Relaxed structures from a DFT study of As on Ga's site at the As core of the perfect 60° dislocation in GaAs (F-43m)

They can include metastable forms and reference structures, such as a clean host or a free molecule. Learned potentials proposed many of the starting structures, and made any amorphous part.

The defect in the dipole's cell (As289Ga287, charge +2), relaxed in r2SCAN:
576
Lattice="18.9511 -19.7375 -0.8986 22.6495 19.7375 0.508 0 0 16.0337" pbc="T T T"
As 24.826 -0.431 -0.226
As 23.016 -3.705 0.013
Ga 18.33 -2.869 -0.012
Ga 25.325 -2.867 0.016
Ga 23.186 -6.168 0.142
As 16.079 -3.748 0.08
As 20.642 -16.853 0.211
Ga 23.017 -16.015 0.211
As 23.187 -13.551 0.239
As 25.608 -10.271 0.233
Ga 20.931 -9.448 0.224
As 20.877 -6.987 0.164
As 27.961 -6.919 0.208
Ga 16.277 -6.192 0.218
As 30.339 -3.435 0.191
Ga 16.123 -16.036 0.27
As 16.278 -13.58 0.33
Ga 25.55 -12.759 0.256
Ga 18.58 -12.738 0.267
As 18.626 -10.281 0.269
Ga 27.955 -9.437 0.274
Ga 30.304 -5.991 0.274
Ga 14.067 -9.483 0.38
As 14.016 -7.046 0.389
As 11.144 -0.607 0.39
As 11.787 -10.293 0.512
Ga 11.602 -2.972 0.456
Ga 32.88 -2.739 0.495
Ga 9.465 -6.378 0.63
As 7.159 -7.051 0.726
As 40.43 -0.432 0.664
As 33.505 -0.317 0.738
Ga 35.915 0.444 0.695
As 9.463 -3.992 0.764
As 36.463 2.868 0.838
Ga 5.181 -2.845 0.872
Ga 1.197 0.45 1.049
Ga 32.14 3.968 1.007
Ga 34.446 7.034 0.96
As 5.708 -0.429 1.076
Ga 8.118 0.356 1.087
As 8.819 2.757 1.145
As 29.904 3.111 1.144
As 32.132 6.359 1.059
Ga 27.563 7.074 1.24
Ga 29.812 10.274 1.165
Ga 11.358 3.468 1.282
As 11.317 6.011 1.258
Ga 13.656 6.931 1.334
As 13.661 9.449 1.279
As 27.522 9.496 1.257
Ga 25.336 13.593 1.338
Ga 25.45 3.744 1.414
As 18.412 6.16 1.412
As 25.316 6.189 1.353
Ga 20.719 6.988 1.406
As 20.675 9.449 1.377
Ga 16.007 10.275 1.352
Ga 22.979 10.285 1.351
As 23.034 12.743 1.378
As 16.069 12.762 1.356
Ga 18.429 13.559 1.397
As 25.517 16.047 1.412
As 16.262 2.848 1.474
As 23.214 2.863 1.507
Ga 18.568 3.698 1.498
As 18.627 16.023 1.458
Ga 21 16.868 1.466
As 14.457 -0.522 1.565
Ga 16.691 0.407 1.679
Ga 23.625 0.424 1.735
As 21.366 -0.435 1.754
As 28.276 -0.357 1.775
As 19.508 -3.71 2.017
Ga 21.792 -2.876 1.982
As 26.605 -3.656 2.065
Ga 14.941 -2.908 2.078
Ga 28.952 -2.77 2.123
Ga 30.271 0.904 2.067
Ga 19.533 -16.017 2.224
Ga 22.038 -12.728 2.243
As 22.094 -10.263 2.231
Ga 24.425 -9.449 2.227
As 17.42 -7.006 2.226
As 24.391 -6.974 2.163
Ga 19.701 -6.164 2.157
Ga 26.72 -6.136 2.188
As 17.201 -16.88 2.26
As 19.709 -13.559 2.264
Ga 15.18 -12.727 2.344
As 29.121 -10.314 2.298
Ga 17.484 -9.456 2.274
As 31.48 -6.885 2.31
As 15.199 -10.286 2.372
Ga 12.864 -6.266 2.413
As 12.764 -3.849 2.389
Ga 10.636 -9.53 2.538
Ga 33.859 -6.121 2.456
As 34.02 -3.637 2.506
As 10.614 -7.127 2.597
Ga 36.457 -2.862 2.57
As 36.975 -0.431 2.686
Ga 39.355 0.423 2.678
Ga 6.068 -6.206 2.756
Ga 8.447 -3.078 2.813
Ga 32.573 0.731 2.786
As 6.155 -3.773 2.854
Ga 35.464 3.787 2.862
As 35.541 6.211 2.943
As 2.272 -0.408 3.046
As 33.173 3.087 2.98
As 9.047 -0.717 3.101
Ga 4.643 0.448 3.08
As 5.2 2.872 3.109
Ga 7.644 3.633 3.143
Ga 30.996 7.111 3.087
As 30.964 9.515 3.145
Ga 28.763 3.903 3.166
As 7.758 6.12 3.166
As 28.718 6.311 3.227
Ga 10.137 6.898 3.24
As 12.672 2.721 3.321
As 24.115 9.458 3.347
Ga 12.491 10.323 3.262
Ga 26.394 10.306 3.278
As 26.425 12.743 3.326
Ga 13.145 0.261 3.438
As 26.599 2.914 3.424
Ga 14.997 3.651 3.433
As 14.884 6.131 3.361
As 21.887 6.163 3.415
Ga 17.214 6.974 3.402
Ga 24.165 7.009 3.362
As 17.185 9.448 3.365
Ga 19.515 10.268 3.382
As 19.578 12.733 3.398
Ga 21.906 13.568 3.393
Ga 24.439 16.896 3.435
As 19.772 2.864 3.527
Ga 22.047 3.708 3.496
As 22.106 16.027 3.457
As 17.903 -0.436 3.727
Ga 20.167 0.42 3.718
Ga 27.046 0.498 3.727
As 24.824 -0.431 3.783
As 23.009 -3.704 4.019
Ga 18.342 -2.869 4.006
Ga 25.32 -2.868 4.023
Ga 23.182 -6.167 4.149
As 16.103 -3.745 4.095
As 20.643 -16.855 4.219
Ga 23.018 -16.018 4.216
As 23.188 -13.553 4.246
As 25.608 -10.272 4.242
Ga 20.928 -9.447 4.231
As 20.873 -6.985 4.17
As 27.961 -6.92 4.217
Ga 16.271 -6.187 4.23
As 30.341 -3.435 4.199
Ga 16.121 -16.033 4.276
As 16.275 -13.575 4.333
Ga 25.551 -12.761 4.264
Ga 18.578 -12.736 4.274
As 18.623 -10.278 4.274
Ga 27.956 -9.439 4.283
Ga 30.304 -5.992 4.283
Ga 14.067 -9.48 4.392
As 14.014 -7.052 4.396
Ga 11.64 -3.003 4.419
As 11.14 -0.633 4.396
As 11.786 -10.291 4.516
Ga 32.882 -2.739 4.503
Ga 9.467 -6.373 4.624
As 7.159 -7.052 4.73
As 40.43 -0.433 4.673
As 33.505 -0.317 4.745
Ga 35.916 0.443 4.701
As 9.478 -3.99 4.753
As 36.463 2.867 4.845
Ga 5.161 -2.849 4.883
Ga 32.139 3.968 5.016
Ga 34.444 7.038 4.967
As 5.707 -0.434 5.084
Ga 1.197 0.448 5.057
Ga 8.121 0.35 5.074
As 32.132 6.358 5.067
As 8.818 2.753 5.15
As 29.904 3.109 5.152
Ga 27.563 7.073 5.248
Ga 29.811 10.276 5.17
Ga 11.353 3.466 5.28
As 11.316 6.009 5.265
Ga 13.655 6.93 5.341
As 13.661 9.448 5.288
As 27.522 9.494 5.265
Ga 25.33 13.591 5.347
Ga 25.449 3.743 5.422
As 18.41 6.157 5.42
As 25.315 6.188 5.362
Ga 20.717 6.986 5.414
As 20.673 9.446 5.386
Ga 16.007 10.275 5.36
Ga 22.976 10.283 5.359
As 23.03 12.74 5.388
As 16.069 12.762 5.364
Ga 18.43 13.559 5.406
As 25.502 16.044 5.428
As 16.258 2.844 5.479
As 23.213 2.862 5.516
Ga 18.563 3.694 5.505
As 18.63 16.023 5.467
Ga 21.004 16.867 5.474
As 14.45 -0.532 5.557
Ga 16.682 0.401 5.681
Ga 23.624 0.424 5.744
As 21.365 -0.437 5.762
As 28.275 -0.358 5.783
As 19.516 -3.711 6.034
Ga 21.797 -2.876 5.997
As 26.605 -3.656 6.071
Ga 14.939 -2.912 6.079
Ga 28.952 -2.771 6.13
Ga 30.271 0.902 6.075
Ga 19.532 -16.017 6.23
Ga 22.036 -12.727 6.249
As 22.093 -10.262 6.236
Ga 24.424 -9.449 6.234
As 17.422 -7.008 6.233
As 24.39 -6.974 6.169
Ga 19.703 -6.165 6.167
Ga 26.719 -6.135 6.196
As 17.2 -16.879 6.266
As 19.708 -13.558 6.27
As 29.121 -10.32 6.308
Ga 17.485 -9.457 6.284
As 31.48 -6.888 6.319
Ga 15.181 -12.73 6.353
As 15.201 -10.291 6.38
Ga 12.864 -6.269 6.415
As 12.76 -3.852 6.405
Ga 10.636 -9.534 6.541
Ga 33.858 -6.122 6.464
As 34.019 -3.637 6.514
As 10.614 -7.131 6.595
Ga 36.457 -2.862 6.577
As 36.973 -0.431 6.695
Ga 39.352 0.424 6.685
Ga 6.068 -6.208 6.755
Ga 8.45 -3.087 6.784
Ga 32.574 0.729 6.793
As 6.156 -3.775 6.858
Ga 35.464 3.785 6.869
As 35.542 6.208 6.948
As 33.173 3.085 6.988
As 9.046 -0.723 7.096
As 2.271 -0.409 7.057
Ga 4.642 0.447 7.082
As 5.198 2.87 7.117
Ga 7.641 3.626 7.146
Ga 30.996 7.109 7.095
Ga 28.763 3.902 7.173
As 7.758 6.114 7.175
As 28.718 6.31 7.234
Ga 10.138 6.889 7.249
As 30.963 9.513 7.15
As 12.67 2.72 7.324
Ga 12.49 10.319 7.271
Ga 26.393 10.305 7.284
As 26.424 12.742 7.334
Ga 13.134 0.26 7.415
As 26.6 2.914 7.432
Ga 14.996 3.646 7.439
As 14.882 6.127 7.369
As 21.885 6.161 7.423
Ga 17.212 6.97 7.411
Ga 24.163 7.007 7.37
As 17.183 9.446 7.373
As 24.113 9.457 7.356
Ga 19.513 10.266 7.391
As 19.576 12.731 7.408
Ga 21.904 13.567 7.403
As 19.768 2.86 7.535
Ga 22.044 3.706 7.505
As 22.104 16.026 7.47
Ga 24.436 16.895 7.45
As 17.899 -0.441 7.731
Ga 20.165 0.416 7.726
Ga 27.047 0.498 7.735
As 24.826 -0.432 7.79
As 23.018 -3.706 8.028
Ga 18.34 -2.872 8.019
Ga 25.326 -2.868 8.032
As 16.093 -3.752 8.105
As 20.64 -16.853 8.227
Ga 23.014 -16.014 8.222
As 25.607 -10.271 8.249
Ga 20.93 -9.449 8.239
As 20.877 -6.988 8.178
As 27.96 -6.92 8.225
Ga 16.281 -6.194 8.241
Ga 23.186 -6.168 8.158
As 30.339 -3.436 8.207
Ga 16.122 -16.036 8.284
As 16.277 -13.58 8.341
As 23.186 -13.551 8.253
Ga 25.549 -12.76 8.27
Ga 18.579 -12.739 8.282
As 18.626 -10.282 8.281
Ga 27.955 -9.439 8.29
Ga 30.303 -5.992 8.291
Ga 14.07 -9.493 8.401
As 14.021 -7.059 8.394
Ga 11.609 -2.98 8.388
As 11.131 -0.613 8.403
As 11.788 -10.299 8.519
Ga 32.88 -2.74 8.511
Ga 9.465 -6.385 8.615
As 7.158 -7.054 8.733
As 9.471 -3.998 8.74
As 40.428 -0.432 8.681
Ga 35.914 0.444 8.711
As 33.504 -0.318 8.754
Ga 5.174 -2.851 8.889
As 36.462 2.868 8.854
Ga 32.139 3.966 9.024
Ga 34.446 7.03 8.974
As 5.701 -0.434 9.096
Ga 8.113 0.339 9.062
Ga 1.193 0.45 9.064
As 32.132 6.356 9.075
As 8.809 2.741 9.161
As 29.904 3.11 9.16
Ga 29.812 10.271 9.175
Ga 11.344 3.441 9.288
As 11.315 5.993 9.277
Ga 13.652 6.921 9.35
Ga 27.563 7.073 9.256
As 13.659 9.441 9.297
As 27.522 9.494 9.272
Ga 25.449 3.743 9.43
As 18.407 6.152 9.429
As 25.315 6.188 9.37
Ga 20.715 6.984 9.423
As 20.672 9.444 9.395
Ga 16.005 10.27 9.369
Ga 22.976 10.282 9.368
As 23.031 12.74 9.398
As 16.067 12.759 9.373
Ga 18.428 13.557 9.415
Ga 25.333 13.591 9.355
As 25.511 16.044 9.44
As 16.253 2.835 9.487
As 23.214 2.862 9.523
Ga 18.561 3.689 9.515
As 18.626 16.022 9.476
Ga 20.998 16.867 9.483
As 14.442 -0.538 9.561
Ga 16.686 0.394 9.689
As 21.368 -0.437 9.769
As 28.276 -0.358 9.792
Ga 23.627 0.424 9.751
As 19.526 -3.714 10.038
Ga 21.804 -2.876 10.003
As 26.607 -3.656 10.081
Ga 14.978 -2.891 10.107
Ga 28.953 -2.77 10.14
Ga 30.271 0.903 10.083
Ga 19.532 -16.017 10.239
As 22.094 -10.263 10.246
Ga 24.425 -9.45 10.243
As 17.431 -7.015 10.24
As 24.392 -6.974 10.178
Ga 19.711 -6.168 10.175
Ga 26.72 -6.136 10.204
As 17.2 -16.88 10.276
As 19.709 -13.559 10.279
Ga 22.037 -12.728 10.258
As 29.12 -10.32 10.314
Ga 17.49 -9.465 10.292
As 31.479 -6.888 10.326
As 12.777 -3.919 10.345
Ga 15.183 -12.738 10.36
As 15.206 -10.301 10.387
Ga 12.873 -6.365 10.437
Ga 10.637 -9.562 10.547
Ga 33.857 -6.123 10.472
As 34.018 -3.638 10.522
As 10.607 -7.155 10.587
Ga 36.455 -2.862 10.586
As 36.973 -0.431 10.703
Ga 39.352 0.424 10.694
Ga 6.074 -6.213 10.76
Ga 8.456 -3.088 10.757
Ga 32.573 0.73 10.802
As 6.164 -3.777 10.878
Ga 35.464 3.784 10.878
As 33.173 3.085 10.997
As 35.542 6.208 10.958
As 9.035 -0.729 11.119
As 2.266 -0.407 11.064
Ga 4.633 0.457 11.089
As 5.194 2.877 11.124
Ga 30.994 7.104 11.103
Ga 7.637 3.629 11.155
Ga 28.762 3.901 11.182
As 7.756 6.116 11.181
As 28.717 6.309 11.243
As 30.96 9.509 11.158
Ga 10.135 6.89 11.254
Ga 12.49 10.319 11.278
Ga 26.397 10.305 11.293
As 26.429 12.744 11.344
As 12.649 2.682 11.352
As 26.599 2.914 11.44
As 14.873 6.109 11.378
As 21.887 6.163 11.431
Ga 17.207 6.961 11.419
Ga 24.166 7.009 11.378
As 17.18 9.439 11.382
As 24.117 9.459 11.365
Ga 19.51 10.262 11.399
As 19.575 12.729 11.416
Ga 21.903 13.566 11.411
Ga 13.21 0.241 11.477
As 19.772 2.862 11.543
Ga 14.992 3.623 11.454
Ga 22.048 3.708 11.512
As 22.101 16.026 11.477
Ga 24.432 16.896 11.455
As 17.907 -0.439 11.738
Ga 20.173 0.419 11.732
Ga 27.047 0.498 11.744
As 24.826 -0.432 11.799
As 23.018 -3.705 12.038
Ga 18.361 -2.867 12.021
Ga 25.326 -2.868 12.041
As 16.12 -3.757 12.107
As 20.64 -16.852 12.236
Ga 23.014 -16.014 12.234
Ga 20.932 -9.45 12.249
As 20.879 -6.989 12.188
As 27.961 -6.92 12.233
Ga 16.292 -6.203 12.246
Ga 23.188 -6.168 12.167
As 30.34 -3.436 12.215
Ga 16.122 -16.037 12.294
As 23.186 -13.551 12.263
Ga 25.55 -12.76 12.28
Ga 18.58 -12.74 12.292
As 18.627 -10.283 12.292
As 25.608 -10.272 12.258
Ga 27.955 -9.439 12.298
Ga 30.304 -5.992 12.299
As 16.277 -13.581 12.352
Ga 14.077 -9.515 12.411
As 14.039 -7.084 12.416
As 11.655 -3.114 12.409
As 11.154 -0.726 12.388
As 11.787 -10.298 12.534
Ga 32.881 -2.739 12.52
Ga 9.507 -6.438 12.631
As 7.173 -7.031 12.745
As 40.427 -0.432 12.69
Ga 35.915 0.443 12.719
As 9.444 -4.009 12.755
As 33.505 -0.318 12.763
Ga 5.166 -2.839 12.898
As 36.463 2.867 12.863
Ga 32.139 3.966 13.033
Ga 34.445 7.029 12.985
As 5.698 -0.42 13.096
Ga 8.1 0.352 13.105
Ga 1.193 0.451 13.075
As 32.131 6.356 13.085
As 8.808 2.751 13.168
As 29.904 3.109 13.169
Ga 29.824 10.282 13.187
Ga 11.353 3.465 13.317
As 11.313 6.005 13.283
Ga 27.569 7.079 13.265
As 13.659 9.443 13.304
As 27.531 9.505 13.281
Ga 25.452 3.747 13.439
As 18.41 6.156 13.437
As 25.32 6.194 13.379
Ga 13.655 6.924 13.359
Ga 20.718 6.986 13.431
As 20.674 9.447 13.403
Ga 16.006 10.271 13.376
Ga 22.978 10.284 13.376
As 23.033 12.742 13.405
As 16.067 12.759 13.381
Ga 18.428 13.558 13.423
Ga 25.334 13.594 13.364
As 25.508 16.048 13.444
As 16.261 2.841 13.501
As 23.216 2.865 13.532
Ga 18.569 3.694 13.523
As 18.625 16.022 13.484
Ga 20.998 16.868 13.491
As 14.458 -0.517 13.6
Ga 16.707 0.405 13.699
As 21.369 -0.435 13.778
As 28.276 -0.358 13.8
Ga 23.628 0.426 13.76
As 19.522 -3.712 14.05
Ga 21.803 -2.875 14.013
As 26.607 -3.656 14.09
Ga 14.973 -2.891 14.069
Ga 28.953 -2.771 14.148
Ga 30.271 0.902 14.093
Ga 19.532 -16.017 14.25
As 24.392 -6.974 14.188
Ga 19.711 -6.167 14.184
Ga 26.72 -6.135 14.213
As 17.2 -16.88 14.286
As 19.709 -13.559 14.289
Ga 22.037 -12.728 14.269
As 22.094 -10.263 14.256
As 29.12 -10.317 14.322
Ga 17.49 -9.463 14.301
Ga 24.425 -9.449 14.252
As 17.43 -7.012 14.254
As 31.479 -6.887 14.335
Ga 15.184 -12.738 14.373
As 15.206 -10.301 14.404
Ga 12.867 -6.33 14.416
As 12.781 -3.865 14.443
Ga 33.858 -6.122 14.48
As 34.018 -3.637 14.531
Ga 10.639 -9.549 14.563
As 10.611 -7.14 14.632
Ga 36.455 -2.862 14.595
As 36.972 -0.431 14.713
Ga 39.352 0.424 14.704
Ga 6.079 -6.207 14.781
Ga 32.574 0.728 14.81
As 6.177 -3.771 14.86
Ga 8.463 -3.037 14.873
Ga 35.464 3.784 14.887
As 33.173 3.085 15.006
As 35.542 6.208 14.969
As 9.054 -0.685 15.129
As 2.272 -0.407 15.071
Ga 4.642 0.455 15.11
As 5.197 2.877 15.135
Ga 30.996 7.109 15.112
Ga 7.64 3.63 15.173
Ga 28.763 3.903 15.19
As 7.757 6.118 15.19
As 30.964 9.515 15.171
As 28.719 6.312 15.252
Ga 10.136 6.895 15.268
Ga 12.491 10.32 15.287
Ga 26.398 10.309 15.302
As 26.432 12.748 15.349
As 12.678 2.723 15.354
As 26.6 2.915 15.449
As 14.885 6.131 15.387
As 21.888 6.164 15.44
Ga 17.215 6.973 15.428
Ga 24.167 7.01 15.387
As 17.185 9.448 15.39
As 24.118 9.461 15.372
Ga 19.515 10.268 15.407
As 19.577 12.733 15.424
Ga 21.905 13.569 15.419
Ga 13.174 0.268 15.496
Ga 15.004 3.652 15.463
Ga 22.048 3.709 15.521
As 22.103 16.027 15.484
Ga 24.434 16.898 15.464
As 19.772 2.863 15.552
Ga 20.17 0.419 15.742
As 17.904 -0.435 15.753
Ga 27.047 0.499 15.752
